Computed values

Q: What does rev-vdW-DF2 give for SiCl4 adsorbed on Si-terminated C54-TiSi2(111) precovered with 8.8 CH3 per nm² (1.36 nm² cell) (remark: the surface itself rearranges; may include a further rebuilding of the surface)?
A: The longest Cl-Si bond length within the adsorbate is 2.04 Å.